La2MnRh4Ge3 in P-4m2, neutral La vacancy, 30-atom cell by HSE (remark: not the ground state) → N(E) within ~0.4 eV of E$_{F}$ 0.416 states/eV per atom, spin polarization around the Fermi energy -4.90 %, total spin magnetic moment of the cell 12.86 μB, largest single-site spin moment (m$_{max}$) 4.288 μB
Nb-Ru-Cu compound NbRuCu$_{4}$ in F$\bar{4}$3m, Pd at the Ru position, 12.5% Pd by r²SCAN → N(E) within ~0.4 eV of E$_{F}$ 0.536 states/eV per atom
Y-Pd-Ag compound Y$_{5}$Pd$_{2}$Ag in Fmmm, neutral vacant Pd site, 32-atom cell by HSE → N(E) within ~0.4 eV of E$_{F}$ 0.871 states/eV per atom
zirconium ditelluride in Cmc2$_{1}$ by HSE06+D3(BJ) (remark: doubtful) → N(E) within ~0.4 eV of E$_{F}$ 0.182 states/eV per atom
Au-Ag compound Au$_{3}$Ag in Cmmm by HSE → N(E) within ~0.4 eV of E$_{F}$ 0.228 states/eV per atom
Ti3Ta2C4 in C2/m, Pb substituting for Ta, 1 in 6 by r²SCAN → N(E) within ~0.4 eV of E$_{F}$ 0.311 states/eV per atom
Ca-Cu-In compound CaCu$_{4}$In$_{8}$ in C2/m by HSE → N(E) within ~0.4 eV of E$_{F}$ 0.280 states/eV per atom
Nb2V3Fe in P63/mmc, neutral V vacancy, 36-atom cell by r²SCAN → N(E) within ~0.4 eV of E$_{F}$ 0.960 states/eV per atom
HfIrIn in P-62m, neutral Hf vacancy, 27-atom cell by r²SCAN → N(E) within ~0.4 eV of E$_{F}$ 0.522 states/eV per atom
Pd-Au-Cu-Zn compound PdAu$_{2}$Cu$_{2}$Zn$_{2}$ in C2/m, Hg at the Zn position, 1 in 8 by r²SCAN → N(E) within ~0.4 eV of E$_{F}$ 0.292 states/eV per atom
La-Sc-Zn compound LaSc$_{2}$Zn in P4/mmm by optPBE-vdW → N(E) within ~0.4 eV of E$_{F}$ 1.308 states/eV per atom
TiIrCo6 in P4/mmm, neutral Co vacancy (next to 8 Co and 4 Ir), 32-atom cell by r²SCAN (remark: doubtful) → N(E) within ~0.4 eV of E$_{F}$ 0.832 states/eV per atom, spin polarization around the Fermi energy -56.11 %, total spin magnetic moment of the cell 38.37 μB, largest single-site spin moment (m$_{max}$) 1.944 μB